First-principles data

Within r2SCAN+U, a random alloy of GdTi$_{0.75}$Sc$_{0.25}$O$_3$ (No. 62) is found to have a formation energy of -3.63 eV per atom.

Within r2SCAN meta-GGA, sinoite (disilicon dinitride oxide) is found to have a formation energy of -1.83 eV per atom. Measurements on Si2ON2 (Cmc21) find a formation enthalpy of -887.5 kJ/mol (sinoite, 298.15 K).